Calculated properties

formula; space group; functional; smallest principal electron effective mass [m₀]; conduction-band effective mass along the heaviest axis [m₀]; m*_DOS (electrons) [m₀]; electron effective density of states (Nc) at 300 K [cm⁻³]; effective mass of a hole (m*h) [m₀]; hole effective mass along the lightest direction [m₀]
monoclinic SbSe2; C2/m; HSE06+SOC; 0.21; 1.0; 1.0; 2.7e+19; 0.30; 0.18